Compound & System & Theory & Remark & ⁷¹Ga quadrupolar coupling constant C_Q [MHz] & Electric field gradient asymmetry parameter \\
\hline
InGaZnO$_{4}$ (amorphous, low density, 4.75 g/cm³) & Ga atom (with a share of the trapped electrons; neighbours O at 1.83, 1.88 and 1.93 Å; nearest metal Ga at 2.42 Å; 2.96 Å from the defect) at interstitial H (charge -1; as a hydroxyl; nearest metals Ga at 2.4 Å, Zn at 2.6 Å, In at 2.6 Å, Ga at 3.0 Å and Ga at 3.1 Å) & HSE06 on r2SCAN geometries & such values missed their lab check; a learned potential made the glass; metals trap two of the electrons, and in HSE06 such forms are almost never as stable as charge +1; includes a lasting rearrangement of the glass & 25.0 & 0.82 \\